Computed values

FeSeS (Pmn21), (011) surface, no spin by r2SCAN+rVV10 (remark: may be polar) => specific surface energy 1.52 J/m²
(310)-oriented Mg3K6As4S12 surface (P-43m) by DFT-r2SCAN (remark: perhaps lowered by a distortion) => specific surface energy 0.14 J/m²
(110)-oriented NaGeVO5 surface (P2_1/c) by r2SCAN+rVV10 (remark: perhaps lowered by a distortion) => specific surface energy 0.86 J/m²
(010)-oriented Zn5Te4S surface (Imm2) by r2SCAN+rVV10 => specific surface energy 0.43 J/m²
(102)-oriented Sn2In4ZnCdAs8 surface (P-4) by r2SCAN+rVV10 => specific surface energy 0.72 J/m²
NiPtPb2 (P-3m1), (10-11) surface, no spin by DFT-r2SCAN => specific surface energy 0.96 J/m²
(201)-oriented SnNb2Hf surface (P4_2/mmc) by DFT-PBEsol => specific surface energy 1.95 J/m²
(10-12)-oriented HfSrS2 surface (P6_3/mmc) by DFT-r2SCAN => specific surface energy 0.74 J/m²
(110)-oriented BaI2 surface (Pa-3) by DFT-r2SCAN (remark: perhaps lowered by a distortion) => specific surface energy 0.19 J/m²
(001)-oriented TaCu2LiS4 surface (P-42m) by DFT-r2SCAN (remark: may be polar) => specific surface energy 0.58 J/m²
MgCu2Si2 (I4/mmm), (102) surface by DFT-PBEsol => specific surface energy 1.19 J/m²
GdMnNi2Cu2 (Imm2), (103) surface by DFT-r2SCAN => specific surface energy 1.64 J/m²